First-principles data

A surface Zn atom (bonded to 3 O, and to Cl of the adsorbate; level with the adsorbate-free surface's top heavy atom; Zn-O 1.89 to 2.00 Å, Zn-adsorbate Cl 2.46 Å) beside reacted HCl (split into Cl (on Zn) and H (on O)) on bare w-ZnO(10$\bar{1}$0) (adsorbed at a surface density of 0.75 × 10¹⁴ per cm²) was studied in HSE06 ΔSCF on r2SCAN+rVV10 geometries (remark: its lab check passed, but had no case like this; its calibration, in a metal, may not carry over; other products may be lower), where its Zn 2p3/2 binding energy (referenced to the vacuum level of the adsorbate-free surface, calibrated to one measured line) equals 1026.53 eV.